{"compound": "BN", "space_group": "F-43m", "system": "Be on B's site, charge -1, no free-carrier scattering, 1e20 defects/cm³", "method": "PBEsol (partly with r2SCAN force constants) + T-matrix and Boltzmann transport", "remark": "the same calculation in r2SCAN missed its lab check on dopants that give free carriers; the defect's scattering is probably a little low", "defect contribution to the mean phonon scattering rate at 3 THz [ns⁻¹]": 0.014, "defect contribution to the mean phonon scattering rate at 4 THz [ns⁻¹]": 0.047, "defect contribution to the mean phonon scattering rate at 6 THz [ns⁻¹]": 0.25, "defect contribution to the mean phonon scattering rate at 8 THz [ns⁻¹]": 0.89, "defect contribution to the mean phonon scattering rate at 12 THz [ns⁻¹]": 6.9, "defect contribution to the mean phonon scattering rate at 16 THz [ns⁻¹]": 29}
{"compound": "the gas-phase oxygen transfer MoO3 + CO → MoO2 + CO2", "method": "ωB97M-V//ωB97X-D3(BJ)", "remark": "this method missed its lab check on activation energies; the saddle lies below the separated products; part of the path wasn't followed, so the barrier may be higher", "Δ‡H at 298 K referenced to the separated reactants (singlet reaction path) [kJ/mol]": -44.8}
{"compound": "dissociative (e,2e) ionization of gas-phase CF3CH2OCF2CHF2 to CHF2⁺ and neutral CF3CH2OCF2", "system": "parent molecule: 1,1,2,2-tetrafluoroethyl 2,2,2-trifluoroethyl ether", "method": "PBE0-D3(BJ)//ωB97X-D3(BJ)", "Eth (thermochemical, 0 K) [eV]": 12.57}
{"compound": "TiSi2 (titanium disilicide)", "space_group": "Fddd", "system": "off-stoichiometric, +0.2 at.% Ti, cell setting with c > b > a", "method": "PBEsol + transition-state theory with r2SCAN vibrations", "remark": "the same calculation in r2SCAN missed its lab check on diffusion in compounds; leaves out a mechanism that could be faster; a lower path may exist", "-d ln D/d(1/kBT) at 300 °C, D being the net-transport (not tracer) diffusivity of Si along a [eV]": 2.38, "lg D of Si parallel to a at 100 °C, mass-transport diffusivity rather than tracer diffusivity, D in cm² s⁻¹": -34.0, "lg D of Si parallel to a at 300 °C, mass-transport diffusivity rather than tracer diffusivity, D in cm² s⁻¹": -22.8, "lg D of Si parallel to a at 400 °C, mass-transport diffusivity rather than tracer diffusivity, D in cm² s⁻¹": -19.7}
{"compound": "gas-phase reaction e + CBr3I → CBr2I + Br⁺ + 2e", "method": "ωB97M-V//ωB97X-D3(BJ)", "Eth (thermochemical, 0 K) [eV]": 13.91}
{"compound": "a shorted capacitor of tetragonal (P4mm) PbTiO3 (001) between Rh-ended RhAl(001) electrodes", "system": "17 cation planes thick, ending in PbO, CsCl-type RhAl strained to fit the film, abrupt single-domain model", "method": "PBEsol on r2SCAN+rVV10 geometries", "remark": "the same calculation in r2SCAN+rVV10 missed its lab check; the electrode is strained by up to 7.8%; includes any change in the interface's bonding", "electron barrier change ΔΦn upon polarization switching (away from the electrode minus toward it) [eV]": 0.28}
{"compound": "amorphous In-Ga-Zn oxide (In:Ga:Zn = 2:2:1)", "system": "O atom (bonded to 1 In and 3 Ga; to 1 In and 2 Ga without the defect; 3.47 Å from the defect) at interstitial H (charge -1; as a hydroxyl; nearest metals Zn at 2.5 Å, Ga at 2.5 Å, In at 2.7 Å, Ga at 2.8 Å and Ga at 2.8 Å)", "method": "LAK on r2SCAN geometries", "remark": "such values missed their lab check; a learned potential made the glass; metals trap two of the electrons, and in HSE06 such forms are almost never as stable as charge +1", "C_Q(¹⁷O) [MHz]": -2.12}
{"compound": "a-InGaZnO (In:Ga:Zn = 1:1:2)", "system": "Zn atom (bonded to 4 O; 2.52 Å from the defect) at interstitial H (charge -1; as H on metal; nearest metals Ga at 1.6 Å, Ga at 2.4 Å, In at 2.4 Å, Zn at 2.5 Å and Zn at 3.2 Å)", "method": "r²SCAN", "remark": "such values missed their lab check; a learned potential made the glass; usually not the lowest form at this charge", "C_Q (e²qQ/h) of ⁶⁷Zn [MHz]": -17.6, "EFG asymmetry parameter η": 0.73}
{"compound": "AlN(0001) surface with three F atoms per four surface Al atoms", "system": "Cl atom (in Cl3Si; bonded to Si; Cl-Si 2.04 Å) of reacted SiCl4 (split into Cl3Si (on F) and Cl (on Al)), adsorbed at an areal density of 1.00/nm²", "method": "HSE06 ΔSCF on r2SCAN+rVV10 geometries", "remark": "not checked against measurements; the slab has an unscreened polarization field; other products may be lower", "ΔBE(Cl 2p3/2) vs. Cl bonded to Si in SiCl4(g) [eV]": 0.39}
{"compound": "monoclinic (P21/c) ZrO2 with Ge on 6.25% of the cation sites", "system": "clamped to the polar phase's (111) plane at 0% biaxial strain, in its own lowest orientation, one quasi-random Zr30Ge2O64 cell", "method": "r²SCAN", "remark": "not checked against measurements; the monoclinic phase is strongly distorted", "εr^S (static, mean)": 28.3, "static relative permittivity perpendicular to the film, strain fixed, long axis ~55° and twofold axis ~55° from the normal, normal in its acute angle": 23.4, "⟨ε∞⟩": 4.82, "minimum principal value of the static relative permittivity tensor at fixed strain": 18.6, "middle principal static relative permittivity at fixed strain": 26.4, "greatest principal value of the static relative permittivity tensor at zero strain change": 39.9}
{"compound": "silicon substituted on the hafnium site at the 180° domain wall on (100) in ferroelectric Pca2_1 HfO2", "system": "tetragonal order retained and polar layers in registry across the DW, defect charge 0, site (0.5, 0, 0.5) of the nonpolar reference cell, 1 defect/51 Å² of DW", "method": "LDA on r2SCAN+rVV10 geometries", "remark": "not checked against measurements", "abs(ΔE) between the two domains [eV]": 0.001}
{"compound": "V_N near the interfaces of SiO2 on polar-terminated GaN", "system": "Ga-face GaN(0001)/SiO2, interface no. 1, 1.3 Å on the GaN side", "method": "HISS", "remark": "one site in one model; the defect moves or rebonds away from this site; includes a wider rearrangement of the stack; its rebonding leaves an atom further out short of a bond; the same calculation in HSE06 missed its lab check", "energy of the +3/+1 transition level relative to the valence-band edge of GaN [eV]": 2.28}